First-principles data

Task: estimate the HSE06 ΔSCF on r²SCAN geometries result for the nearest metal to an H on metal at an O vacancy holding two H (charge 0) in a-InGaZnO4 (cooling rate 3 K/ps) (remark: not checked against measurements; a learned potential made the glass).
Answer: mean Zn 2p core-level binding-energy shift over 4 Zn sites (relative to the Zn mean in the defect-free film) 0.06 eV, ΔEB(Zn 2p) relative to the Zn average in the defect-free film (minimum of 4 Zn sites) -0.15 eV, highest Zn 2p core-level shift among 4 Zn sites, relative to the mean Zn 2p binding energy of the defect-free film 0.18 eV and Zn 2p binding energy shift scatter (1σ, 4 sites where the selected atom is Zn) 0.15 eV